Task: estimate the LAK on r2SCAN geometries result for an O atom (bonded to 3 In and 1 Zn; 3.26 Å from the defect) at interstitial H (charge +1; as a hydroxyl; nearest metals In at 2.7 Å, In at 2.8 Å, Zn at 2.9 Å, Zn at 2.9 Å and Ga at 3.1 Å) in amorphous In-Ga-Zn oxide (In:Ga:Zn = 1:1:2) (remark: such values missed their lab check; a learned potential made the glass).
Answer: ¹⁷O quadrupole coupling C_Q (eQV_zz/h) 2.39 MHz

Task: estimate the r²SCAN result for a Si vacancy near the interface of Si4O5N2 on Si(001) (3.4 Å into the Si from interface 1, at a site bonded to 4 Si) (remark: one site in one model; one charge is only metastable; the defect moves or rebonds away from this site; a nearby site is lower; a lower state of another sort isn't counted; not converged with the cell's size; the same calculation in HSE06 missed its lab check).
Answer: (-2/-3) charge transition level above the Si VBM 1.14 eV